First-principles data

## amorphous phase of In-Ga-Zn-O with 3:1:1 cation stoichiometry, In atom (bonded to 6 O; 3.88 Å from the defect) at an O vacancy holding one H (charge -1; as H on metal; the missing O was bonded to 2 In and 2 Zn; nearest metals Zn at 1.7 Å, In at 1.9 Å, Zn at 2.2 Å, In at 2.4 Å and Zn at 3.3 Å)
DFT-r2SCAN results
remark: not checked against measurements; a learned potential made the glass; it may ionize in a larger cell; metals trap two of the electrons, and in HSE06 such forms are almost never as stable as charge +1; without the cell's charged background, about 0.2 eV higher per unit of positive charge; with the core hole its sign may differ
initial-state ΔBE(In 1s) vs. the In mean in the defect-free film: 0.21 eV
In 1s binding energy shift without final-state effects, relative to the same atom in the absence of the defect: -0.09 eV

## amorphous In-Zn oxide (In:Zn = 5:1), In atom (with a share of the trapped electrons; neighbours O at 2.16, 2.26, 2.28 and 2.29 Å; nearest metal In at 2.86 Å; 1.73 Å from the defect) at an O vacancy with one H 2.1 Å away (charge -1; as H on metal; the missing O was bonded to 3 In; the metals nearest to the vacant site are In at 1.7 Å, In at 1.8 Å, In at 2.2 Å, In at 3.6 Å and In at 3.9 Å)
DFT-r2SCAN results
remark: not checked against measurements; a learned potential made the glass; the structure isn't a minimum in HSE06; metals trap two of the electrons, and in HSE06 such forms are almost never as stable as charge +1; without the cell's charged background, about 0.2 eV higher per unit of positive charge; with the core hole its sign may differ
initial-state ΔBE(In 1s) vs. the In mean in the defect-free film: 0.66 eV
In 1s binding energy shift without final-state effects, relative to the same atom in the absence of the defect: 0.28 eV

## amorphous In-Zn oxide (In:Zn = 1:3), In atom (bonded to 6 O; 2.73 Å from the defect) at an O vacancy holding two H (charge +2; as one H on metal and a hydroxyl; the missing O was bonded to 1 In and 3 Zn; nearest metals In at 1.9 Å, Zn at 2.2 Å, Zn at 2.2 Å, Zn at 2.3 Å and In at 3.3 Å)
DFT-r2SCAN results
remark: not checked against measurements; a learned potential made the glass; without the cell's charged background, about 0.2 eV higher per unit of positive charge; with the core hole its sign may differ
initial-state ΔBE(In 1s) vs. the In mean in the defect-free film: -0.12 eV
In 1s binding energy shift without final-state effects, relative to the same atom in the absence of the defect: 0.58 eV

## amorphous In-Ga-Zn oxide (In:Ga:Zn = 2:1:3), In atom (bonded to 5 O and 1 H; to 5 O without the defect; 1.93 Å from the defect) at interstitial H (charge -1; as H on metal; nearest metals Ga at 1.6 Å, In at 1.9 Å, Zn at 2.7 Å, Zn at 3.0 Å and Ga at 3.2 Å)
DFT-r2SCAN results
remark: not checked against measurements; a learned potential made the glass; usually not the lowest form at this charge; without the cell's charged background, about 0.2 eV higher per unit of positive charge; with the core hole its sign may differ
initial-state ΔBE(In 1s) vs. the In mean in the defect-free film: -0.47 eV
In 1s binding energy shift without final-state effects, relative to the same atom in the absence of the defect: -0.24 eV

## amorphous oxide of In and Ga in the atomic ratio 1:2, In atom (bonded to 7 O; 3.45 Å from the defect) at an O vacancy holding two H (charge +2; as one H on metal and a hydroxyl; the missing O was bonded to 2 Ga; nearest metals Ga at 1.8 Å, Ga at 2.0 Å, Ga at 2.7 Å, In at 3.3 Å and In at 3.5 Å)
DFT-r2SCAN results
remark: not checked against measurements; a learned potential made the glass; without the cell's charged background, about 0.2 eV higher per unit of positive charge; with the core hole its sign may differ
initial-state ΔBE(In 1s) vs. the In mean in the defect-free film: -0.06 eV
In 1s binding energy shift without final-state effects, relative to the same atom in the absence of the defect: 0.05 eV

## amorphous In-Zn oxide (In:Zn = 1:1), In atom (bonded to 6 O; 3.56 Å from the defect) at an O vacancy holding two H (charge +2; as one H on metal and a hydroxyl; the missing O was bonded to 3 In and 1 Zn; nearest metals Zn at 1.8 Å, In at 2.2 Å, In at 2.3 Å, In at 2.8 Å and In at 3.0 Å)
DFT-r2SCAN results
remark: not checked against measurements; a learned potential made the glass; without the cell's charged background, about 0.2 eV higher per unit of positive charge; with the core hole its sign may differ
initial-state ΔBE(In 1s) vs. the In mean in the defect-free film: 0.19 eV
In 1s binding energy shift without final-state effects, relative to the same atom in the absence of the defect: 0.06 eV

## a-In2O3, In atom (bonded to 6 O; 2.59 Å from the defect) at an O vacancy (charge +2; the missing O was bonded to 3 In; nearest metals In at 2.3 Å, In at 2.3 Å, In at 2.6 Å, In at 3.0 Å and In at 3.5 Å)
DFT-r2SCAN results
remark: not checked against measurements; a learned potential made the glass; includes a lasting rearrangement of the glass; without the cell's charged background, about 0.2 eV higher per unit of positive charge; with the core hole its sign may differ
initial-state ΔBE(In 1s) vs. the In mean in the defect-free film: -0.12 eV
In 1s binding energy shift without final-state effects, relative to the same atom in the absence of the defect: 0.27 eV

## amorphous oxide of In and Zn in the atomic ratio 2:1, In atom (with a share of the trapped electrons; neighbours O at 2.10, 2.15 and 2.28 Å; H at 1.95 Å; nearest metal In at 2.89 Å; 1.83 Å from the defect) at an O vacancy with one H 3.3 Å away (charge -1; as H on metal; the missing O was bonded to 3 In and 1 Zn; the metals nearest to the vacant site are In at 1.8 Å, In at 1.9 Å, In at 2.0 Å, In at 3.4 Å and In at 3.5 Å)
DFT-r2SCAN results
remark: not checked against measurements; a learned potential made the glass; metals trap two of the electrons, and in HSE06 such forms are almost never as stable as charge +1; without the cell's charged background, about 0.2 eV higher per unit of positive charge; with the core hole its sign may differ
initial-state ΔBE(In 1s) vs. the In mean in the defect-free film: 0.67 eV
In 1s binding energy shift without final-state effects, relative to the same atom in the absence of the defect: 0.69 eV

## amorphous oxide of In and Ga in the atomic ratio 3:1, In atom (bonded to 5 O; to 6 O without the defect; 2.23 Å from the defect) at an O vacancy (charge 0; the missing O was bonded to 3 In; nearest metals In at 1.6 Å, In at 2.2 Å, In at 2.6 Å, In at 2.8 Å and Ga at 3.0 Å)
DFT-r2SCAN results
remark: not checked against measurements; a learned potential made the glass; with the core hole its sign may differ
initial-state ΔBE(In 1s) vs. the In mean in the defect-free film: 0.00 eV
In 1s binding energy shift without final-state effects, relative to the same atom in the absence of the defect: 0.32 eV

## amorphous phase of In-Ga-Zn-O with 2:3:1 cation stoichiometry, In atom (bonded to 5 O and 1 H; to 6 O without the defect; 2.16 Å from the defect) at an O vacancy holding two H (charge +2; as one H on metal and a hydroxyl; the missing O was bonded to 1 In, 2 Ga and 1 Zn; nearest metals Ga at 1.8 Å, Ga at 2.3 Å, In at 2.4 Å, Zn at 2.8 Å and Ga at 3.4 Å)
DFT-r2SCAN results
remark: not checked against measurements; a learned potential made the glass; without the cell's charged background, about 0.2 eV higher per unit of positive charge; with the core hole its sign may differ
initial-state ΔBE(In 1s) vs. the In mean in the defect-free film: 0.24 eV
In 1s binding energy shift without final-state effects, relative to the same atom in the absence of the defect: 0.47 eV

## amorphous In-Ga-Zn oxide (In:Ga:Zn = 3:2:1), In atom (bonded to 5 O; 2.65 Å from the defect) at interstitial H (charge -1; as a hydroxyl; nearest metals Ga at 2.3 Å, In at 2.5 Å, Ga at 2.5 Å, In at 2.6 Å and In at 2.9 Å)
DFT-r2SCAN results
remark: not checked against measurements; a learned potential made the glass; metals trap two of the electrons, and in HSE06 such forms are almost never as stable as charge +1; includes a lasting rearrangement of the glass; without the cell's charged background, about 0.2 eV higher per unit of positive charge; with the core hole its sign may differ
initial-state ΔBE(In 1s) vs. the In mean in the defect-free film: -0.14 eV
In 1s binding energy shift without final-state effects, relative to the same atom in the absence of the defect: -0.11 eV

## amorphous phase of In-Ga-Zn-O with 4:1:1 cation stoichiometry, In atom (bonded to 5 O; 3.20 Å from the defect) at an O vacancy (charge +2; the missing O was bonded to 2 In and 1 Zn; nearest metals Zn at 1.9 Å, In at 1.9 Å, In at 2.3 Å, In at 3.1 Å and In at 3.2 Å)
DFT-r2SCAN results
remark: not checked against measurements; a learned potential made the glass; without the cell's charged background, about 0.2 eV higher per unit of positive charge; with the core hole its sign may differ
initial-state ΔBE(In 1s) vs. the In mean in the defect-free film: 0.49 eV
In 1s binding energy shift without final-state effects, relative to the same atom in the absence of the defect: -0.01 eV

## a-InGaZnO4, In atom (bonded to 5 O; 3.80 Å from the defect) at interstitial H (charge +1; as a hydroxyl; nearest metals Ga at 2.5 Å, Ga at 2.5 Å, In at 2.8 Å, In at 2.8 Å and Ga at 3.2 Å)
DFT-r2SCAN results
remark: not checked against measurements; a learned potential made the glass; includes a lasting rearrangement of the glass; without the cell's charged background, about 0.2 eV higher per unit of positive charge; with the core hole its sign may differ
initial-state ΔBE(In 1s) vs. the In mean in the defect-free film: -0.03 eV
In 1s binding energy shift without final-state effects, relative to the same atom in the absence of the defect: -0.17 eV

## amorphous phase of In-Ga-Zn-O with 3:1:2 cation stoichiometry, In atom (bonded to 6 O; 3.81 Å from the defect) at an O vacancy holding one H (charge -1; as H on metal; the missing O was bonded to 1 In and 2 Zn; nearest metals Zn at 1.8 Å, Zn at 2.0 Å, In at 2.1 Å, In at 3.3 Å and Ga at 3.4 Å)
DFT-r2SCAN results
remark: not checked against measurements; a learned potential made the glass; it may ionize in a larger cell; metals trap two of the electrons, and in HSE06 such forms are almost never as stable as charge +1; without the cell's charged background, about 0.2 eV higher per unit of positive charge; with the core hole its sign may differ
initial-state ΔBE(In 1s) vs. the In mean in the defect-free film: -0.28 eV
In 1s binding energy shift without final-state effects, relative to the same atom in the absence of the defect: 0.01 eV

## amorphous oxide of In and Zn in the atomic ratio 1:5, In atom (bonded to 5 O; 2.50 Å from the defect) at interstitial H (charge +1; as a hydroxyl; nearest metals In at 2.5 Å, Zn at 2.5 Å, Zn at 2.6 Å, Zn at 2.8 Å and Zn at 2.8 Å)
DFT-r2SCAN results
remark: not checked against measurements; a learned potential made the glass; includes a lasting rearrangement of the glass; without the cell's charged background, about 0.2 eV higher per unit of positive charge; with the core hole its sign may differ
initial-state ΔBE(In 1s) vs. the In mean in the defect-free film: 0.35 eV
In 1s binding energy shift without final-state effects, relative to the same atom in the absence of the defect: 0.32 eV

## amorphous In-Ga oxide (In:Ga = 1:1), In atom (bonded to 5 O; to 4 O without the defect; 2.63 Å from the defect) at an O vacancy holding one H (charge -1; as H on metal; the missing O was bonded to 1 In and 2 Ga; nearest metals Ga at 2.0 Å, Ga at 2.2 Å, In at 2.3 Å, In at 2.8 Å and In at 3.5 Å)
DFT-r2SCAN results
remark: not checked against measurements; a learned potential made the glass; metals trap two of the electrons, and in HSE06 such forms are almost never as stable as charge +1; includes a lasting rearrangement of the glass; without the cell's charged background, about 0.2 eV higher per unit of positive charge; with the core hole its sign may differ
initial-state ΔBE(In 1s) vs. the In mean in the defect-free film: 0.29 eV
In 1s binding energy shift without final-state effects, relative to the same atom in the absence of the defect: 0.23 eV

## amorphous In-Ga-Zn oxide (In:Ga:Zn = 10:1:1), In atom (bonded to 5 O; 3.58 Å from the defect) at an O vacancy holding one H (charge +1; as H on metal; the missing O was bonded to 2 Ga and 1 Zn; nearest metals Ga at 1.8 Å, Zn at 1.9 Å, Ga at 2.8 Å, Ga at 3.2 Å and In at 3.5 Å)
DFT-r2SCAN results
remark: not checked against measurements; a learned potential made the glass; without the cell's charged background, about 0.2 eV higher per unit of positive charge; with the core hole its sign may differ
initial-state ΔBE(In 1s) vs. the In mean in the defect-free film: -0.04 eV
In 1s binding energy shift without final-state effects, relative to the same atom in the absence of the defect: -0.10 eV

## amorphous oxide of In and Ga in the atomic ratio 2:1, In atom (bonded to 6 O and 1 H; to 6 O without the defect; 2.13 Å from the defect) at interstitial H (charge -1; as H on metal; nearest metals In at 1.8 Å, In at 2.0 Å, In at 2.1 Å, Ga at 3.2 Å and In at 3.5 Å)
DFT-r2SCAN results
remark: not checked against measurements; a learned potential made the glass; usually not the lowest form at this charge; without the cell's charged background, about 0.2 eV higher per unit of positive charge; with the core hole its sign may differ
initial-state ΔBE(In 1s) vs. the In mean in the defect-free film: 0.25 eV
In 1s binding energy shift without final-state effects, relative to the same atom in the absence of the defect: 0.30 eV

## amorphous In-Ga-Zn oxide (In:Ga:Zn = 5:1:3), In atom (with a share of the trapped electrons; neighbours O at 2.11, 2.19, 2.20 and 2.22 Å; nearest metal In at 2.96 Å; 1.9 Å from the defect) at an O vacancy (charge 0; the missing O was bonded to 4 In; nearest metals In at 1.8 Å, In at 1.9 Å, In at 1.9 Å, In at 3.6 Å and In at 3.7 Å)
DFT-r2SCAN results
remark: not checked against measurements; a learned potential made the glass; with the core hole its sign may differ
initial-state ΔBE(In 1s) vs. the In mean in the defect-free film: 0.43 eV
In 1s binding energy shift without final-state effects, relative to the same atom in the absence of the defect: 0.66 eV

## amorphous In-Ga-Zn oxide (In:Ga:Zn = 1:4:1), In atom (bonded to 6 O; 2.38 Å from the defect) at an O vacancy (charge +2; the missing O was bonded to 3 In and 1 Ga; nearest metals In at 2.4 Å, In at 2.5 Å, In at 2.5 Å, Ga at 2.5 Å and Ga at 3.2 Å)
DFT-r2SCAN results
remark: not checked against measurements; a learned potential made the glass; includes a lasting rearrangement of the glass; without the cell's charged background, about 0.2 eV higher per unit of positive charge; with the core hole its sign may differ
initial-state ΔBE(In 1s) vs. the In mean in the defect-free film: -0.18 eV
In 1s binding energy shift without final-state effects, relative to the same atom in the absence of the defect: 0.12 eV